Simulation summary

phosphorus substituted for iridium at the coincidence interface of IrAl(110) and oxygen-terminated alpha-quartz SiO₂(0001) (on the most strongly compressed Ir site, 1.27 nm²/solute, 10:6 matched surface cells, rotated 0°, SiO₂ strained by 1.4%/-0.6%) was studied in r2SCAN (remark: not checked against measurements; an idealized interface, with no sites tried inside the SiO2; the partner has distorted; the host has moments that may be an artifact), where its E_seg vs. substitutional solute in bulk IrAl (E_seg < 0: segregation favored) equals -2.88 eV.

the Σ5 (310)[001] symmetric tilt coincidence-site-lattice boundary in CsCl-type IrAl with Mo occupying the Ir site (Ir-site substitution at the site of greatest compression, GB area per solute 0.85 nm²) was studied in r2SCAN (remark: not checked against measurements), where its E_seg vs. substitutional solute in bulk IrAl (E_seg < 0: segregation favored) equals 0.88 eV.